{"formula": "SnHf2SSe5", "sg": "No. 156", "xc": "DFT-LDA", "remark": "doubtful: the gap is so narrow that the bands may be inverted", "average electron effective mass [m₀]": 0.41}
{"formula": "Ca4TiSiO8", "sg": "Cmmm", "xc": "r²SCAN", "remark": "doubtful", "average electron effective mass [m₀]": 1.23}
{"formula": "ordered P2Se2.75S0.25", "sg": "No. 1", "xc": "rev-vdW-DF2", "average electron effective mass [m₀]": 0.71}
{"formula": "TeSe3O", "sg": "No. 1", "xc": "GGA-PBEsol", "average electron effective mass [m₀]": 0.78}
{"formula": "α-Bi2SeO5", "sg": "Aem2", "case": "+5.4% shear strain between [001] and [100]", "xc": "r2SCAN+D3(BJ)", "remark": "doubtful", "average electron effective mass [m₀]": 0.69}
{"formula": "Mg3HgS3Se", "sg": "Amm2", "xc": "r²SCAN", "average electron effective mass [m₀]": 0.21}
{"formula": "CH6BF4N3", "sg": "No. 160", "case": "under 4 GPa", "xc": "GAM", "average electron effective mass [m₀]": 2.17}
{"formula": "HgCaBaP2", "sg": "No. 36", "xc": "AM05", "average electron effective mass [m₀]": 0.16}
{"formula": "AlInTa2O8", "sg": "Cm", "xc": "GGA-PBEsol", "remark": "doubtful", "average electron effective mass [m₀]": 1.70}
{"formula": "carbon disulfide (CS2)", "sg": "No. 60", "case": "under 6 GPa", "xc": "SG4", "average electron effective mass [m₀]": 0.76}
{"formula": "LaScAl2O6", "sg": "P4/mmm", "case": "at 9 GPa", "xc": "GGA-PBEsol", "average electron effective mass [m₀]": 0.70}
{"formula": "Mg4ZnSeTe4", "sg": "R3m", "xc": "AM05", "average electron effective mass [m₀]": 0.15}
{"formula": "gallium niobate (GaNbO4)", "sg": "No. 12", "case": "+4.5% biaxial strain parallel to (001)", "xc": "GGA-PBEsol", "remark": "doubtful", "average electron effective mass [m₀]": 1.38}
{"formula": "InGa2Al4N7", "sg": "R3m", "xc": "r²SCAN", "average electron effective mass [m₀]": 0.31}
{"formula": "carbonyl sulfide (COS)", "sg": "No. 160", "case": "under 4.5 GPa", "xc": "r2SCAN+rVV10", "average electron effective mass [m₀]": 1.30}
{"formula": "cubic TaPb2ScO6", "case": "under 12 GPa", "xc": "HSE", "average electron effective mass [m₀]": 0.27}
{"formula": "6H-zinc sulfide", "sg": "No. 186", "xc": "r²SCAN", "average electron effective mass [m₀]": 0.19, "experimental value": "ZnS (phase not stated): electron mass 0.28 m_e (at Γ)"}
{"formula": "HfZr3O8", "sg": "C2/m", "case": "on the lattice of HfTi3O8", "xc": "AM05", "remark": "doubtful: a control may not isolate what it is meant to, or may not be quite as described", "average electron effective mass [m₀]": 0.64}
{"formula": "AgLa2LiO2S2", "sg": "No. 115", "xc": "HSE", "average electron effective mass [m₀]": 0.38}
{"formula": "ordered Sn0.5Ge0.5S0.5Te0.5", "sg": "No. 6", "xc": "TPSS", "average electron effective mass [m₀]": 0.29}
{"formula": "CrCoLi2O4", "sg": "No. 12", "xc": "GGA-PBEsol", "remark": "doubtful", "average electron effective mass [m₀]": 1.48}
{"formula": "C2Cl3N", "sg": "No. 36", "case": "under 3 GPa", "xc": "rVV10", "average electron effective mass [m₀]": 1.26}
{"formula": "KMg4PAs2", "sg": "P4/mmm", "xc": "HSE", "average electron effective mass [m₀]": 0.39}
{"formula": "Mo4Te5S3", "sg": "Cm", "xc": "r2SCAN+rVV10", "remark": "doubtful", "average electron effective mass [m₀]": 0.74}
{"formula": "rubidium lithium molybdate (RbLiMoO4)", "sg": "No. 159", "xc": "HSE", "remark": "doubtful", "average electron effective mass [m₀]": 3.98}
{"formula": "CoNbSi", "sg": "No. 216", "xc": "WC", "average electron effective mass [m₀]": 0.21}
{"formula": "nitrogen (N)", "sg": "No. 71", "case": "under 3 GPa", "xc": "vdW-DF-cx", "average electron effective mass [m₀]": 1.59}
{"formula": "C6H14O5", "sg": "C2", "case": "at 4.5 GPa", "xc": "DFT-LDA", "average electron effective mass [m₀]": 2.84}
{"formula": "MgLi2Br4", "sg": "No. 65", "xc": "GGA-PBEsol", "average electron effective mass [m₀]": 0.30}
{"formula": "As2TeSeBr2", "sg": "No. 1", "xc": "rVV10", "average electron effective mass [m₀]": 0.34}
{"formula": "ScGeNO2", "sg": "Imma", "xc": "GGA-PBEsol", "average electron effective mass [m₀]": 0.93}
{"formula": "AgCuY2Se4", "sg": "No. 6", "case": "ε_biax = +2.4% in the (001) plane, all other strains zero", "xc": "r²SCAN", "average electron effective mass [m₀]": 0.77}